MgSn3O4 (Pmm2) / DFT-HSE06 / calculated E_gap: 0.9 eV
willemite-II silicon nitride (I-43d, No. 220) / DFT-r2SCAN / calculated largest energy gap near the Fermi level: 4.619 eV / calculated electronic gap between occupied and empty levels: 4.619 eV [lab value: Si3N4 (amorphous): band gap 5.0 eV (298 K)]